Calculated properties

Formula; System; Functional; Remark; Nuclear quadrupole coupling constant C_Q of ⁶⁷Zn [MHz]
amorphous InGaZnO4; "Zn atom (bonded to 5 O; 3.93 Å from the defect) at interstitial H (charge +1; as a hydroxyl; nearest metals Zn at 2.2 Å, In at 2.6 Å, Ga at 2.7 Å, In at 2.8 Å and Ga at 2.9 Å)"; HSE06 on r2SCAN geometries; "such values missed their lab check; a learned potential made the glass"; 18.7